DFT results

Crystal, Space group, Functional, Remark, Result, experiment
Au₂P₂Tl, Cmcm, r2SCAN+rVV10, -, enthalpy of formation -0.18 eV/atom, -
Cl₂PRbS₂, C2/c, DFT-HSE06, -, calculated minimum vertical gap between the valence and conduction bands 3.38 eV, -
CaCu₂P₂, I4/mmm, DFT-r2SCAN, -, volume per atom 15.5 Å3/atom, -
TeO2, P21/c, DFT-PBEsol, -, enthalpy of formation -1.06 eV/atom, TeO2 (P41212): formation enthalpy = -1.12 eV/atom (298 K)
Br₂CsGeI, Amm2, r2SCAN+rVV10, -, lowest optical phonon frequency at Γ 25 cm-1; maximum zone-center phonon frequency with LO-TO splitting 212 cm-1; mean infrared-active phonon frequency 42 cm-1, -
NaLiY2O4, C2, DFT-r2SCAN, -, magnetic moment per atom 0.00 μB per atom, -
Fe₂Li₃O₅, C2/m, DFT-r2SCAN, -, enthalpy of formation -1.90 eV/atom, -
BeCaMgN₂, C2/m, DFT-r2SCAN, -, density 2.70 g cm⁻³; energy relative to competing phases 135 meV/atom; cohesive energy (E_coh) 4.43 eV/atom, -
GaS₃Y, R3m, r2SCAN+rVV10, -, enthalpy of formation -1.53 eV/atom, -
LaBiOSe2, P4/nmm, DFT-HSE06, -, calculated minimum vertical gap between the valence and conduction bands 1.05 eV, -
Al₃O₂₀P₆Rb, C222₁, DFT-r2SCAN, -, r2SCAN full-QHA average linear CTE at 300 K 6.9 ppm/°C; r²SCAN fraction of the positive part of CTE(300 K) compensated by modes with γi < 0 0.0 %; lowest axial thermal expansion coefficient α_min at 300 K from r²SCAN 5.2 ppm/°C, -
DyOSbSe₂, Pmn2₁, DFT-HSE06, 4f levels left out, calculated minimum vertical gap between the valence and conduction bands 0.22 eV, -